Compound  Space group  System  Method  Remark  N(E) within ~0.4 eV of E_F [states/eV per atom]
In2Sb2SeTe5  Cm  -  rVV10  doubtful: the average over energy may be far from the value at the Fermi level itself, and can even change the other way  0.276
Pt2BiTe3  P-3m1  Sb substituting for Bi, 1 in 6  DFT-r2SCAN  -  0.385